Simulation summary

When In4GaPAs4 [R3m] (+3% biaxial strain in the (0001) plane) is calculated with PET-OMat-S (machine-learned potential), the minimum optical phonon frequency ω_min at the Γ point (imaginary modes negative) is 34.86 cm-1. When α-GeS (+1.6% uniaxial strain along [001], other dimensions held) is calculated with LDA (remark: doubtful: it relaxed to a cell whose proportions differ from the given one's by over 8%), the minimum optical phonon frequency ω_min at the Γ point (imaginary modes negative) is 54.40 cm-1. When tetragonal Mg4S2SeTe [I-42m] is calculated with MACE-MPA-0 (machine-learned potential), the minimum optical phonon frequency ω_min at the Γ point (imaginary modes negative) is 85.01 cm-1. We ran PET-OMat-S+D3(BJ) (machine-learned potential) on rhombohedral Tl2Ga2Se3Te [R3m] (+2.4% biaxial strain in the (0001) plane) and found that its minimum optical phonon frequency ω_min at the Γ point (imaginary modes negative) is 19.78 cm-1. When rhombohedral GeSc2STe3 [R3m] is calculated with rVV10, the minimum optical phonon frequency ω_min at the Γ point (imaginary modes negative) is 33.01 cm-1. When AlGeO3 [P-31m] is calculated with PBEsol, the minimum optical phonon frequency ω_min at the Γ point (imaginary modes negative) is 193.8 cm-1, the average electronic part of the relative permittivity is 3.559, the average κL at room temperature is 39.40 W m⁻¹ K⁻¹, the phonon thermal conductivity κph in the plane normal to c at room temperature is 45.02 W m⁻¹ K⁻¹, the c-axis component of the lattice thermal conductivity tensor at room temperature is 28.15 W m⁻¹ K⁻¹ and the orientation-averaged phonon thermal conductivity at room temperature for isotopically pure material is 40.80 W m⁻¹ K⁻¹. We ran PBEsol on triclinic Na2HgBr2I2 [P1] and found that its minimum optical phonon frequency ω_min at the Γ point (imaginary modes negative) is 25.18 cm-1, its average electronic part of the relative permittivity is 3.397 and its long-wavelength refractive index n∞ averaged over polarisation directions is 1.843. We ran HISS on PtAg3 [C2/m] and found that its minimum optical phonon frequency ω_min at the Γ point (imaginary modes negative) is 75.77 cm-1. When trigonal MgCdZnSe3 [P3m1] is calculated with r2SCAN, the minimum optical phonon frequency ω_min at the Γ point (imaginary modes negative) is 39.49 cm-1. We ran SevenNet-0 (machine-learned potential) on Ta3Pd2 [I4/mmm] (+2% biaxial strain in the (001) plane, other dimensions held) and found that its minimum optical phonon frequency ω_min at the Γ point (imaginary modes negative) is 70.69 cm-1. When rhombohedral Ge2BiSbTe5 [R3m] is calculated with r2SCAN+rVV10, the minimum optical phonon frequency ω_min at the Γ point (imaginary modes negative) is 25.89 cm-1. When trigonal W2Al [P-3m1] is calculated with HISS+SOC, the minimum optical phonon frequency ω_min at the Γ point (imaginary modes negative) is 166.6 cm-1.